- tetragonal RuNiSi4(101) slab [P4/mmm, no. 123], 6.4 Å slab: SevenNet-l3i5 (machine-learned potential) surface energy 1.19 J/m²
- CrSb2 [Pnnm], (001) surface, 4.7 Å film: DFT-PBEsol work function 4.11 eV
- 4H-carborundum [P63mc, no. 186], Si-site P (site 2 of 2), sublattice concentration 1/16: SCAN (remark: doubtful: it includes the strain energy of another functional's geometry) substitution energy 2.25 eV
- Sr2Pb2O3S [Fmm2], neutral S vacancy, 32-atom cell, from the pure elements: vdW-DF-C09 formation energy 3.31 eV
- triclinic AlGaO3 [P-1, no. 2], Al-site Pb, sublattice concentration 1/6: DFT-PBEsol largest spin moment on one atom 0.206 μB
- L10 FeNi(110) slab [P4/mmm, no. 123], 8.7 Å slab: AM05 work function 4.34 eV
- Cd2Hg3ZnTe6 [Cm], (010) surface, 6.7 Å film: MACE-MPA-0 (machine-learned potential) surface energy 0.12 J/m²
- orthorhombic HfZr2CN2(010) slab [Immm, no. 71], 9.2 Å slab: revPBE (remark: doubtful: it includes the strain energy of another functional's geometry) surface energy 1.32 J/m²
- HfZrTaS6, atomically thin sheet: DFT-PBE work function 5.20 eV
- RuNiSi2 [P21]: MACE-MPA-0 (machine-learned potential) bulk modulus 199 GPa
- rhombohedral HfTaCN [R3m, no. 160]: DFT-PBE density of states within about 0.4 eV of the Fermi level 0.277 states/eV per atom
- TaW [Cmmm], (100) surface, 9.7 Å film: DFT-PBE density of states within about 0.2 eV of the Fermi level 1.211 states/eV per atom
- orthorhombic perovskite sodium metaantimonate: HSE06@PBE calculated band gap 2.99 eV [measured: NaSbO3 (ilmenite, R-3): band gap 3.6 eV]
- Hf2TaC3 [I4/mmm], (001) surface, 20.6 Å film: DFT-PBEsol work function 3.55 eV
- monoclinic Bi2Sb2Se3Te3 [C2/m, no. 12], atomically thin sheet, layer count 1: PBEsol+D3 (remark: doubtful: it includes the strain energy of another functional's geometry) formation energy -0.16 eV per atom
- In5GaAs5Sb [P3m1], neutral In vacancy (site 1 of 5), 48-atom cell: DFT-PBEsol mean outward shift of the defect site's first shell of neighbours -0.343 Å, largest shift of a host atom 0.532 Å
- trigonal platinum disulphide (PtS2) [P-3m1, no. 164], atomically thin sheet, 2 monolayers: DFT-HSE06 calculated smallest direct gap 1.897 eV
- hexagonal Y4SbAsS3 [P-6m2, no. 187]: DFT-PBE volume 26.2 Å³ per atom
- monoclinic Hf2Ti2CN [Pm, no. 6]: DFT-PBE lattice constant a 5.191 Å, lattice constant b 3.206 Å, lattice constant c 5.192 Å, β of the conventional cell 90.03 °
- ZrO2 [Pca21]: DFT-r2SCAN formation energy -3.73 eV per atom [measured: ZrO2 (phase not stated): formation enthalpy -1096.7 kJ/mol]
- hexagonal titanium(III) nitride (TiN) [P63/mmc, no. 194], N-site O, sublattice concentration 1/18: DFT-PBE (remark: doubtful: it includes the strain energy of another functional's geometry) substitution energy -1.96 eV
- hexagonal AgTiGe(10-10) slab [P-62m, no. 189], 11.7 Å slab: DFT-PBE mean distance to the nearest neighbour 2.609 Å, distance between the film's outermost nuclei 9.948 Å, shortest distance between two atoms 2.522 Å
- monoclinic Hf6ZrTiC2N6 [Pm, no. 6]: PET-MAD-S 1.6 (machine-learned potential) volume 11.7 Å³ per atom
- trigonal HfSSe [P3m1, no. 156], atomically thin sheet, layer count 1: PET-OMat-S+D3(BJ) (machine-learned potential) formation energy -1.42 eV per atom